First-principles data

DFT-PBE gives Zr₅S₉Se (space group P3m1, No. 156) (remark: doubtful: the gap is so narrow that the bands may be inverted) a mean electron effective mass of 0.56 electron masses.

DFT-PBE predicts that LiBiTi₂O₆ (space group R3, No. 146) has a mean electron effective mass of 1.61 electron masses.

DFT-PBE gives Cs₄InVP₄ (space group I222, No. 23) (remark: doubtful: the gap is so narrow that the bands may be inverted) a mean electron effective mass of 2.14 electron masses.

revTPSS gives TaNbN2 (space group C2) (-2.4% uniaxial strain along [100]) (remark: doubtful) a mean electron effective mass of 0.47 electron masses.

DFT-PBEsol gives AlBN₂ (space group R3m, No. 160) (ε_biax = +2% in the (0001) plane) a mean electron effective mass of 0.42 electron masses.

DFT-PBEsol gives Ga4B3P7 (space group Cm) (+1.5% uniaxial strain along [001]) a mean electron effective mass of 0.32 electron masses.

PBE+U gives lanthanum copper oxysulfide (space group P4/nmm, No. 129) a mean electron effective mass of 0.35 electron masses.

revPBE predicts that yttrium oxytelluride (space group I4/mmm, No. 139) has a mean electron effective mass of 1.90 electron masses.

rev-vdW-DF2 predicts that Ge₄S₂SeTe (space group Pm, No. 6) (ε_biax = +1% in the (001) plane) has a mean electron effective mass of 0.24 electron masses.

DFT (r2SCAN) predicts that Pb₂HfZrO₆ (space group P4mm, No. 99) has a mean electron effective mass of 0.33 electron masses.

DFT-PBE gives K₃S₂O (space group P3, No. 143) (under biaxial strain of +1.6% in the (0001) plane, other dimensions fixed) a mean electron effective mass of 0.48 electron masses.

DFT-PBE gives GeSi₅C₆ (space group P3m1, No. 156) (ε_[112̄0] = +3%, uniaxial) a mean electron effective mass of 0.40 electron masses.

DFT-PBE gives BaSrZr₂O₆ (space group Amm2, No. 38) (+4.5% shear, axes [010] and [001]) a mean electron effective mass of 0.65 electron masses.

r2SCAN+rVV10 gives BaSrZn₂O₂S₂ (space group Amm2, No. 38) a mean electron effective mass of 0.43 electron masses.

DFT-PBE gives wurtzite tin monocarbide (ε_biax = -0.75% in the (0001) plane) a mean electron effective mass of 0.09 electron masses.

DFT (LDA) gives cubic CaZrO3 (space group Pm-3m) a mean electron effective mass of 0.49 electron masses.

DFT-PBE predicts that Al₂PAs (space group R3m, No. 160) (ε_[0001] = +1.5%, uniaxial) has a mean electron effective mass of 0.33 electron masses.

revPBE gives Li₄NBr (space group P4̄3m, No. 215) a mean electron effective mass of 0.28 electron masses.

PBE+D3(BJ) predicts that MgS (space group P63mc) has a mean electron effective mass of 0.26 electron masses.

DFT-PBE predicts that cubic trihafnium tetranitride (space group I4̄3d, No. 220) (ε_biax = +2% in the (111) plane) has a mean electron effective mass of 0.42 electron masses.

DFT (LDA) predicts that WMoTe₄ (space group P6̄m2, No. 187) (P = 4.5 GPa) has a mean electron effective mass of 0.38 electron masses.

DFT-PBE predicts that fluoroperovskite caesium calcium fluoride has a mean electron effective mass of 0.46 electron masses.

DFT-PBEsol predicts that YScAlN₃ (space group Imm2, No. 44) (+2.4% strain along [001], no Poisson relaxation) has a mean electron effective mass of 0.29 electron masses.

DFT (r2SCAN) predicts that PbZn₂SeTe₂ (space group Imm2, No. 44) (remark: doubtful) has a mean electron effective mass of 0.27 electron masses.

DFT-PBE predicts that Ag₂Al₂Se₃Te (space group C2, No. 5) has a mean electron effective mass of 0.12 electron masses.

DFT-PBEsol predicts that SnZrO3 (space group P4mm) has a mean electron effective mass of 0.33 electron masses.

DFT-PBE predicts that monoclinic ZrO2 (space group P21/c) (+1% biaxial strain in the (001) plane) (remark: doubtful) has a mean electron effective mass of 1.45 electron masses.

DFT-PBE gives SnGe₆SeTe₆ (space group Cm, No. 8) (ε_[100] = +4.5%, uniaxial) a mean electron effective mass of 0.24 electron masses.

DFT-PBEsol gives La₃Y₃TaNbS₁₄ (space group P1, No. 1) (remark: doubtful) a mean electron effective mass of 1.37 electron masses.

GLLB-SC gives SrC₂N₂Te₂ (space group C2/c, No. 15) a mean electron effective mass of 1.11 electron masses.

rev-vdW-DF2 gives Sn7ZnS8 (space group Cm) a mean electron effective mass of 0.39 electron masses.

PBE+U gives Mn2HfTiO6 (space group R3) a mean electron effective mass of 2.44 electron masses.